Within r2SCAN+rVV10, Cu incorporated on the Pd sublattice (Cu_{Pd}) in HfZr2Pd (space group P4/mmm, #123) (1 in 8) is found to have a substitution energy E_sub of 1.10 eV.
A sheet of Hf2TaS5Te (space group Cm) (2 layers) was studied in r2SCAN+D3(BJ)+SOC, where its electronic DOS in a window of about ±0.2 eV centered on the Fermi energy equals 0.336 states/eV per atom.
Within mBEEF, Ag4Al3 (space group Fmmm) is found to have an electronic DOS in a window of about ±0.4 eV centered on the Fermi energy of 0.251 states/eV per atom.
Li substituting for Ag (site 13 of 17) in Ag17Cu3 (space group P1) (1 in 34) was studied in PBEsol (remark: doubtful), where its electronic DOS in a window of about ±0.4 eV centered on the Fermi energy equals 0.248 states/eV per atom.
The (0 0 1) surface plane of Sc2FeC2 (space group C2/m, #12) (10.8 Å film) was studied in PBEsol, where its WF equals 3.10 eV.
The (1 1 0) surface plane of SrO2 (space group Immm, #71) (9.1 Å film) was studied in r2SCAN+rVV10, where its calculated direct gap Eg,dir equals 2.915 eV.
Substitutional Se (Se_{I}) (site 2 of 2) in I (space group Cmcm, #63) (1 in 32) was studied in MN15, where its net spin magnetic moment per cell equals 1 Bohr magnetons and its max. atomic spin moment ms equals 0.472 Bohr magnetons.
Within HSEsol, the (1 0 1) surface plane of AuGaSe2 (space group P42/m, #84) (17.6 Å film) is found to have a CBM depth below vacuum of 3.59 eV.
A neutral Al self-interstitial (Al_{i}) in YNi2Al2 (space group I4/mmm, #139) (30-atom cell) was studied in HSE06, where its electronic DOS in a window of about ±0.4 eV centered on the Fermi energy equals 0.499 states/eV per atom.
Within HSE06, the (0 1 0) surface plane of PbSnS2 (space group C2/m, #12) (4.1 Å film) is found to have a CBM depth below vacuum of 3.08 eV.
Within PBEsol, a neutral H vacancy (site 2 of 2) in CsH4MnO2F4 (space group C2/c) (24-atom cell) is found to have a net spin magnetic moment per cell of 7 Bohr magnetons and a max. atomic spin moment ms of 3.627 Bohr magnetons.
Within PBEsol, the (1 1 0) surface plane of Co2NiGa3 (space group P4/mmm, #123) (5.9 Å film) is found to have an electronic DOS in a window of about ±0.2 eV centered on the Fermi energy of 0.906 states/eV per atom.